Simulation summary

## Cl-doped Σ13 (510)[001] symmetric tilt grain boundary in bcc Mo, 0.76 nm² per solute atom
r²SCAN results
remark: not checked against measurements
free-surface segregation energy from a substitutional site in bulk Mo (negative if bound) (solute at its most stable site on either fracture surface): -6.61 eV